Within transition-state theory on r2SCAN+rVV10 (no better than guessing on published processes), the initial uptake of bis(ethylcyclopentadienyl)ruthenium after the inhibitor aniline (100 Pa; a layer with a one-molecule gap in each cell wherever it stays) on native copper oxide, modeled as Cu₂O(100) with 5.6 bridging OH groups per nm², versus SiOCH, modeled as methylated amorphous SiO₂ with 2.8 Si-CH₃ and 1.4 OH groups per nm² (precursor partial pressure 10 Pa) (remark: this method missed its lab check on sticking probabilities; first steps on ideal surfaces, not a film's selectivity; one patch of a glass that a learned potential made; the limits are for a further step that takes 1 s or no time; the slab may have a lower form; this approach missed its lab check on selectivity; uptake on SiOCH is rough; uptake on oxidised Cu is rough) is found to have a lower bound on log₁₀(r_Cu,ox/r_SiOCH) for oxidized Cu at 150 °C of 1.1 and a log10 of the oxidized-Cu/SiOCH uptake rate ratio, upper limit, at 150 °C of 5.0.